Calculated properties

Calculations on hcp hafnium with DFT (PBE) (remark: doubtful) yield an average Fermi velocity of 3.776 10⁵ m/s.
With WC, we obtain for AgCuAl2 (P3m1) an average Fermi velocity of 8.604 10⁵ m/s.
With PBE+SOC, we obtain for AgAl (P-3m1) an average Fermi velocity of 8.603 10⁵ m/s.
With r2SCAN meta-GGA, we obtain for RuIrCuPt (P4mm) (remark: doubtful) an average Fermi velocity of 4.637 10⁵ m/s.
Calculations on LaIn3 (Pm-3m) with DFT (PBE) (remark: doubtful) yield an average Fermi velocity of 6.642 10⁵ m/s.
With PBE+D3(BJ), we obtain for LiAg (Pm-3m) (fixed MgAg cell) (remark: doubtful) an average Fermi velocity of 9.029 10⁵ m/s.
Calculations on hexagonal close-packed magnesium with DFT (PBE) (remark: doubtful) yield an average Fermi velocity of 10.38 10⁵ m/s.
Calculations on hcp rhenium (under an applied pressure of 5 GPa) with optB88-vdW (remark: doubtful) yield an average Fermi velocity of 5.149 10⁵ m/s.
With MS2, we obtain for ZrAu2In (Fm-3m) (fixed ZrCu2In cell) (remark: doubtful) an average Fermi velocity of 7.686 10⁵ m/s.
With DFT-LDA, we obtain for lanthanum monosulfide (P63/mmc) an average Fermi velocity of 3.814 10⁵ m/s.
With optB88-vdW, we obtain for TaTiMo (P3m1) (fixed TaWMo cell) (remark: doubtful) an average Fermi velocity of 3.096 10⁵ m/s.
With DFT (PBEsol), we obtain for Ag3Sn (Pm-3m) an average Fermi velocity of 11.72 10⁵ m/s, an intraband plasma frequency ωp (isotropic average) of 8.000 eV and a direction-averaged resistivity scaling figure of merit (ρ0λ) of 9.362 10⁻¹⁶ Ω m².